{"compound": "clean (0001) surface of cobalt", "system": "C atom (in CH3; bonded to 3 H, and to 3 Co of the surface; one of 2 alike) of reacted AlMe3 (split into CH3Al (on Co) and 2 × CH3 (on Co)), adsorbed at a surface density of 1.19 × 10¹⁴ per cm²", "method": "RPBE ΔSCF on r2SCAN+rVV10 geometries", "remark": "not checked against measurements; other products may be lower", "ΔBE(C 1s) vs. C bonded to 3 H and Al in AlMe3(g) (adsorbate-free surface work function added) [eV]": -0.70}
{"compound": "(101)-oriented α-cristobalite SiO2 with a single-silanol surface concentration of 4.9 × 10¹⁴ cm⁻²", "system": "C atom (in C3H8Si; bonded to 3 H and Si; one of 2 alike) of the adsorbed product of the step O-SiMe3* + H → O-SiMe2(CH2)* + H2 (earlier: SiMe3(NMe2) binds at O-H and loses NMe2 as HNMe2), adsorbed at a surface density of 0.61 × 10¹⁴ per cm²", "method": "HSE06 ΔSCF on r2SCAN+rVV10 geometries", "remark": "not checked against measurements; the product may have lower forms", "binding-energy offset of the C 1s XPS peak from that of C bonded to 3 H and one Si in gas-phase N-(trimethylsilyl)dimethylamine [eV]": 0.04}